Simulation summary

[r2SCAN+rVV10] an S vacancy with added 2 F near the interface of amorphous SiO2 on monolayer MoS2, 1.5 Å into the monolayer MoS2 from interface 1 (remark: one site in one model; one charge is only metastable; the same calculation in HSE06 missed its lab check): trap energy above the valence band of 1L MoS2, +2/+1 transition = -0.14 eV
[r2SCAN+rVV10] H at an interstitial site near the interface between the MoS2 monolayer and its amorphous HfO2 overlayer, at a depth of 4.3 Å in amorphous HfO2 from interface 1, bonded to 1 Hf + 1 O for q = +1 and to 2 Hf for q = -1 (remark: one site in one model; a metastable level in HSE06; its depth differs with its charge; the same calculation in HSE06 missed its lab check): trap energy above the valence band of 1L MoS2, 0/-1 transition = 0.57 eV
[HSE06+D3(BJ)] an O dangling bond (backed by two Al) near the interface of amorphous Al2O3 on monolayer MoS2, 1.2 Å into the amorphous Al2O3 from interface 1 (remark: one site in one model; a metastable level; the defect moves or rebonds away from this site; includes a wider rearrangement of the stack; not converged with the cell's size; its depth differs with its charge; this method missed its lab check): trap energy above the valence band of 1L MoS2, +1/0 transition = 1.23 eV, transition level below conduction band of monolayer MoS2 (+1/0) = 0.89 eV, ε(+1/0) − E_VBM, a-Al2O3 = 1.82 eV, thermodynamic transition level (+1/0), energy below the conduction band minimum of amorphous Al2O3 = 3.62 eV